First-principles data

Task: estimate the hybrid DFT (HSE06) result for a P-for-Te substitution (PTe) in ZnTe (zinc telluride) (in the q = -1 charge state).
Answer: on-site force constant of P (in any direction) 11.1 eV/Å²